Computed values

crystal & space group & system & functional & remark & result \\
\hline
SnGeSi & Pmm2 & -1.5% uniaxial strain along [001] & GFN1-xTB (tight binding) & - & volume per atom 25.9 Å³/atom \\
ReMoN2O2 & Pc, no. 7 & - & PBE & - & shortest Mo–neighbor distance in the first coordination shell 2.020 Å; maximum first-shell bond length around molybdenum 2.150 Å \\
PbSnO2 & - & 2D sheet, biaxial in-plane strain ε = +4% & PBE & without LO-TO splitting & top zone-centre optical mode 439 cm⁻¹ \\
MoTiTe4 & P-6m2 & - & r2SCAN & - & electronic density of states near the Fermi level (within about 0.2 eV) 0.229 states/eV per atom \\
GeZnO2 & P4/nmm & - & rev-vdW-DF2 & - & formation energy -1.17 eV/atom \\
Co3InPbS2 & R-3m, no. 166 & under biaxial strain of -3% in the (0001) plane & PBEsol & - & strain energy Es 25.14 meV per atom; average in-plane stress (σxx + σyy)/2 (tensile > 0) -9.091 GPa \\
TiTaS4 & Cmmm & - & RPBE & doubtful: it includes the strain energy of another functional's geometry & formation energy -0.94 eV/atom \\
SnSi3O8 & Immm, no. 71 & - & PBEsol & - & conduction-band effective mass 0.34 m_e \\